First-principles data

LaYMo2N6 (space group Amm2) was studied in GGA-PBEsol, where its hole effective mass (harmonic mean over directions) equals 1.204 m0, its isotropic shear modulus μ (Hill approximation) equals 63.28 GPa, its polycrystalline Young's modulus (Hill) equals 165.5 GPa, its Poisson's ratio νH in the Hill approximation equals 0.307 and its longitudinal wave speed cL in a polycrystal equals 6.181 km s⁻¹. Pb2ScNbO6 (space group P4/mmm) was studied in r2SCAN meta-GGA (remark: doubtful), where its hole effective mass (harmonic mean over directions) equals 0.497 m0. Within WC, LiTiPdGa (space group F-43m) is found to have a hole effective mass (harmonic mean over directions) of 1.034 m0. HfGeO4 (space group I4_1/amd) was studied in GGA-PBEsol, where its hole effective mass (harmonic mean over directions) equals 2.378 m0, its isotropic shear modulus μ (Hill approximation) equals 89.65 GPa, its polycrystalline Young's modulus (Hill) equals 235.8 GPa, its C11 equals 374.6 GPa and its C12 equals 80.58 GPa. Within rev-vdW-DF2, Sc2Te3 (space group P2_1/m) (remark: doubtful: the gap is so narrow that the bands may be inverted) is found to have a hole effective mass (harmonic mean over directions) of 0.213 m0. CdBe3Se3Te (space group R3m) was studied in GGA-PBEsol, where its hole effective mass (harmonic mean over directions) equals 0.390 m0, its isotropic shear modulus μ (Hill approximation) equals 32.66 GPa, its polycrystalline Young's modulus (Hill) equals 83.98 GPa, its C11 equals 117.6 GPa and its C12 equals 47.71 GPa. Within r2SCAN meta-GGA, Ga3BP4 (space group R3m) is found to have a hole effective mass (harmonic mean over directions) of 0.237 m0. Within mBJ, Pb2SnS3 (space group P-3m1) (remark: doubtful) is found to have a hole effective mass (harmonic mean over directions) of 0.129 m0. Within GGA-PBEsol, Cs2Mg3SiAs4 (space group C222) is found to have a hole effective mass (harmonic mean over directions) of 0.812 m0, an isotropic shear modulus μ (Hill approximation) of 17.73 GPa, a polycrystalline Young's modulus (Hill) of 43.16 GPa, a frequency of the highest optical mode at Γ in the computed cell of 368.6 cm⁻¹, a Poisson's ratio νH in the Hill approximation of 0.217 and a longitudinal wave speed cL in a polycrystal of 3.498 km s⁻¹. Within r2SCAN meta-GGA, CaLaAsS (space group R3m) is found to have a hole effective mass (harmonic mean over directions) of 0.624 m0. GaAl3P3N (space group Pmm2) was studied in optB88-vdW, where its hole effective mass (harmonic mean over directions) equals 0.328 m0. Within r²SCAN+SOC, GdTeF (space group P4/nmm) (remark: doubtful: the gap is so narrow that the bands may be inverted) is found to have a hole effective mass (harmonic mean over directions) of 0.295 m0. Within GGA-PBEsol, PbCd4Se5 (space group Imm2) is found to have a hole effective mass (harmonic mean over directions) of 2.316 m0. LiKSO4 (space group I-4) was studied in r2SCAN meta-GGA (remark: doubtful), where its hole effective mass (harmonic mean over directions) equals 6.973 m0. Within r²SCAN+D4, Hg2Mg4S3Se3 (space group P3m1) is found to have a hole effective mass (harmonic mean over directions) of 0.401 m0. Mg2ZnCdSe4 (space group I-4) was studied in r²SCAN+D3(BJ), where its hole effective mass (harmonic mean over directions) equals 0.429 m0. AgMnInS3 (space group P1) was studied in HSE06 hybrid DFT (remark: doubtful), where its hole effective mass (harmonic mean over directions) equals 1.133 m0. Ga3Al2P2Sb3 (space group R3m) was studied in MS0, where its hole effective mass (harmonic mean over directions) equals 0.150 m0. CaSn2Te3 (space group Immm) was studied in HLE17, where its hole effective mass (harmonic mean over directions) equals 0.180 m0. Ti2N2O (space group Cmc2_1) was studied in LDA+U (remark: doubtful), where its hole effective mass (harmonic mean over directions) equals 2.007 m0. Within GGA-PBEsol, TiGeO4 (space group I-4m2) (-2.4% biaxial strain in the (001) plane) (remark: doubtful) is found to have a hole effective mass (harmonic mean over directions) of 2.187 m0. Within MS0, Al5As3Sb2 (space group R3m) is found to have a hole effective mass (harmonic mean over directions) of 0.268 m0. CaSr3S4 (space group P4/mmm) was studied in r2SCAN meta-GGA, where its hole effective mass (harmonic mean over directions) equals 0.557 m0, its isotropic shear modulus μ (Hill approximation) equals 36.54 GPa, its polycrystalline Young's modulus (Hill) equals 89.48 GPa, its C11 equals 99.89 GPa and its C12 equals 42.26 GPa. Within BLYP, Sr3Lu4O9 (space group R3) is found to have a hole effective mass (harmonic mean over directions) of 1.290 m0. Within mBEEF, CsRbLiInH6 (space group P3m1) (remark: doubtful: the cell isn't fully relaxed) is found to have a hole effective mass (harmonic mean over directions) of 1.004 m0. Within mBJ, Al3PAs2 (space group I-4m2) is found to have a hole effective mass (harmonic mean over directions) of 0.344 m0. Within r2SCAN meta-GGA, BeCN2 (space group I-4m2) (remark: doubtful) is found to have a hole effective mass (harmonic mean over directions) of 0.760 m0. LiSrP (space group P4/nmm) was studied in r²SCAN+SOC, where its hole effective mass (harmonic mean over directions) equals 0.369 m0. Within TASK, CsCaCO3F (space group P-6m2) (remark: doubtful) is found to have a hole effective mass (harmonic mean over directions) of 1.974 m0. Within GGA-PBEsol, Al2B2P3Sb (space group R3m) is found to have a hole effective mass (harmonic mean over directions) of 0.306 m0, an isotropic shear modulus μ (Hill approximation) of 60.25 GPa, a polycrystalline Young's modulus (Hill) of 150.2 GPa, a C11 of 181.1 GPa and a C12 of 50.95 GPa. Within LDA+SOC, NaIrS2 (space group R-3m) is found to have a hole effective mass (harmonic mean over directions) of 0.978 m0. Within TASK, La5AuS8 (space group I-4) is found to have a hole effective mass (harmonic mean over directions) of 0.932 m0.